Computed values

We ran RPBE//r²SCAN+rVV10 on the reaction O-HfCl3* + OH → O-HfCl2(OH)* + Cl (ligand's substitution by a radical; following O-H* + HfCl4 → O-HfCl3* + HCl; the grafted Hf is bonded to one O and one OH of the surface) on α-cristobalite SiO2(101) with 4.9 single silanols per nm² (1.63 nm² cell) (remark: not checked against measurements; a lower path may exist; an electron probably moves on adsorption; the saddle may be that of another motion; the surface has already gained unpaired spins) and found that its Ea from the adsorbed state is 0.55 eV and its energetic span of the reaction path, desorption included (largest rise from any state to a later one) is 0.59 eV.
We ran DD-r²SCAN + one-dimensional multiphonon theory with HSE06 coupling on N on O's site next to interstitial H in monoclinic HfO2 [P21/c] (on the O site with 3 Hf neighbours at a mean 2.08 Å, net spin 1 μB at charge +1 and 0 μB at charge 0) (remark: one charge is never the lowest (negative U); the host also self-traps holes; from an extrapolated curve; other routes probably dominate; such values missed their lab check badly, and real capture can be far faster) and found that its hole-capture cross section of the 0 charge state at 300 K, direct multiphonon process is 1e-17 cm².
We ran r²SCAN on wurtzite GaN doped with 16.7% Lu on the cation sites ((0001) layer under equibiaxial strain of +1%, one Ga₄₀Lu₈N₄₈ special quasi-random cell, domain-wall-free polarity inversion through the h-BN-like layered structure) (remark: the same calculation in r2SCAN+rVV10 missed its lab check; real films switch at far lower fields) and found that its Ec (intrinsic, max. path slope, forward) is 33.4 MV/cm and its Ec,int from the path's maximum slope, backward direction is 33.7 MV/cm.
We ran ωB97M-V//ωB97X-D3(BJ) on dissociative electron attachment to gas-phase InI₃ yielding I⁻ and InI₂ (remark: not checked against measurements) and found that its 0 K thermochemical threshold energy is -0.43 eV.
We ran r²SCAN on an O atom (bonded to 2 In, 1 Ga and 1 Zn at 1.94 to 2.23 Å) in a-In–Ga–Zn–O with cation ratio In:Ga:Zn = 1:1:2 (quenched, defect-free, sample ID 2) (remark: such values missed their lab check; a learned potential made the glass) and found that its ¹⁷O quadrupole coupling C_Q (eQV_zz/h) is 3.10 MHz and its EFG asymmetry parameter η is 0.75.
When the Be–I pair (neutral atoms, isolated) (lowest-energy state found, classical scattering from the repulsive branch, Be incident on I at rest, as a function of laboratory energy) is calculated with scalar-relativistic r²SCAN (remark: not checked against measurements; the basis may hold a barely bound electron too tightly), the Sn at 3213 eV is 102 eV Å².
We ran r²SCAN on fluorine incorporated in place of oxygen in an amorphous oxide of In, Ga and Zn in the atomic ratio 3:1:1 (EF at the CBM, chemical potentials referenced to ½F₂ and ½O₂) (remark: a learned potential made the glass; not checked against measurements; the sites that gave a value needn't be typical; some sites trap no further electrons; some of its traps are shallow in r2SCAN, and may ionise in a larger cell) and found that its formation energy standard deviation among defect sites, charge -1 is 0.63 eV.
When the 10 O atoms (those within 4 Å of the defect) at an O vacancy (charge 0; the missing O was bonded to 3 In and 1 Ga; nearest metals Ga at 1.5 Å, In at 1.8 Å, In at 2.3 Å, In at 2.8 Å and In at 3.8 Å) in amorphous In-Ga-Zn oxide (In:Ga:Zn = 4:1:1) is calculated with r²SCAN (remark: not checked against measurements; a learned potential made the glass), the initial-state contribution to the mean oxygen 1s binding-energy shift from the same atoms in the absence of the defect is -0.01 eV.